First-principles data

c-BN, scandium replacing boron, dopant-favourable growth limit, (Δμ_Sc, Δμ_B) = (-2.06, -0.33) eV with respect to the elements | r²SCAN with HSE06 band edges (remark: not converged with the cell's size; not checked against measurements) | defect formation energy at the valence band maximum (q = 0): 7.58 eV | E$_{form}$ (E$_{F}$ at midgap): 7.58 eV
hydroxylated monoclinic HfO$_{2}$(001) surface bearing 7.6 bridging OH per nm², reaction O-H* + TiCl4 → O-TiCl3* + HCl (first ligand exchange), slab area 1.06 nm² per cell | HSE06-D3(BJ)//r²SCAN+rVV10 (remark: r2SCAN+rVV10 missed its lab check on barriers; a lower path may exist) | reaction barrier with respect to the adsorbed initial state: 1.59 eV | transition-state energy relative to the separated reactants: -0.83 eV | backward barrier from an intermediate: 1.53 eV
unsupported (010) nanosheet comprising 6 cationic layers of orthorhombic Pca21-Hf$_{0.5}$Zr$_{0.5}$O$_{2}$, polar axis c, Hf and Zr in alternate planes, 2×1 cell, bare, doped with 1 Ge for Hf per 53 Å² cell, dopants in the middle layers | PBEsol on r²SCAN+rVV10 geometries (remark: not checked against measurements) | Ge dissolution energy from rutile-phase GeO$_{2}$, with monoclinic HfO$_{2}$ as by-product: 0.277 eV per Ge | abs. change in face-to-face E$_{vac}$ offset (doped vs. undoped): 0.23 eV
(0001) face of 4H-SiC fully covered with OH, one on each surface Si atom, ordered monolayer of the aminosilane C15H35NSi (O-H* + R-SiMe2(NMe2) → O-SiMe2R* + HNMe2, R = undecyl), surface density 3.05 molecules per nm², 1 in each cell | BEEF-vdW on rev-vdW-DF2 geometries (remark: not checked against measurements; on the hexagonally stacked one of this polytype's two terraces; the reference surface relaxed to a lower form) | reaction energy per molecule relative to the uncoated surface and gas-phase molecules (negative = favorable): -0.52 eV